GGA-PBEsol predicts that the band of the O-H stretch of hydrogen-bonded OH bonded to Si (one mode per cell) at the reacting site after the step O-SiMe3* + AlCl3 → O-AlCl2* + SiMe3Cl (earlier: SiMe3(NMe2) binds at O-H and loses NMe2 as HNMe2) on α-cristobalite SiO2(101) surface with 4.9 single silanol groups per nm² (cell covering 1.6 square nanometres) (remark: the product may have lower forms) has an average bond length for the stretching mode of 0.988 Å.